rev-vdW-DF2 run on dissociation of adsorbed MoO2Cl2 into adsorbed MoOCl2 and O on Cl-precovered Mo(110) (8.0 Cl atoms per nm²), 1.12 nm² cell (remark: the saddle has no imaginary mode on a rigid slab; the layer rearranges into a higher form than its reference, and a lower one may exist) finished: transition-state Mo–O bond length for the bond being broken = 2.86 Å, total net Bader charge of the adsorbed species in the TS geometry = -2.04 e, zero-point energy correction to the forward activation energy = -0.01 eV